First-principles data

| formula | symmetry | case | theory | remark | result |
|---|---|---|---|---|---|
| CaLaAu₂ | Fm-3m | - | r²SCAN | - | calculated density 9.428 g/cm³; mean NN distance 3.200 angstrom; unit cell dimension a 7.390 angstrom; average nearest-neighbor distance at the 8-coordinate Au site 3.200 angstrom |
| Sc2S | P-3m1 | +3.6% uniaxial strain along [1-100], other dimensions held | PET-MAD-S 1.6 (machine-learned potential) | without LO-TO splitting | ω_max(Γ) 319 cm^-1 |
| K2LaTlI6 | R3 | - | HSE | - | theoretical minimum direct band gap 4.058 eV |
| HfCl₂IBr | Pc | - | r²SCAN+D3(BJ) | - | volume 33.1 Å^3/atom |
| Ti3RuAg4 | P4/mmm | - | vdW-DF-cx | - | electronic density of states near the Fermi level (within about 0.2 eV) 0.821 states/eV per atom; spin polarization near the Fermi level 4.60 %; maximum local spin moment 0.704 μ_B |
| SrCaZnGa | F-43m | in the unit cell of SrCaMgGa | GGA-PBEsol | - | theoretical band gap 0.00 eV |
| CsKIn2Pb2 | P4mm | - | r²SCAN | - | volume 38.5 Å^3/atom |
| SrLaIr₄Ge₄ | Cmmm | - | r²SCAN | - | electronic density of states near the Fermi level (within about 0.2 eV) 0.328 states/eV per atom; polycrystalline shear modulus in the Voigt-Reuss-Hill approximation 79.68 GPa; Hill Young's modulus EH 197.0 GPa; Hill-averaged Poisson ratio 0.236; vL (polycrystal) 4.509 km s⁻¹; transverse sound velocity vt of the polycrystalline aggregate 2.650 km s⁻¹ |
| RbCdP | P4/nmm | - | r²SCAN | - | hole effective mass (harmonic mean over directions) 0.527 mₑ |
| CoNi2In3 | P4/mmm | - | PET-OMat-S (machine-learned potential) | - | bulk modulus B 114 GPa |
| Ta₂VGe₆ | C222 | - | GGA-PBEsol | - | formation energy from the elements -0.29 eV atom⁻¹ |
| AcAgOTe | P4/nmm | - | vdW-DF-cx | - | formation energy from the elements -1.98 eV atom⁻¹ |
| TiW | Fd-3m | - | LDA | - | formation energy from the elements -0.07 eV atom⁻¹ |
| CdGe₂As₂ | R-3m | - | HSE12s | - | electronic density of states near the Fermi level (within about 0.2 eV) 0.234 states/eV per atom |
| hexagonal close-packed Ti | - | +2.4% (10-10) biaxial strain | EAM (force field) | - | lowest zone-centre optic mode frequency (negative when imaginary) 129.1 cm^-1 |
| ordered Cs₀.₅K₀.₅NaSe | P4mm | - | GGA-PBEsol | - | volume 30.7 Å^3/atom |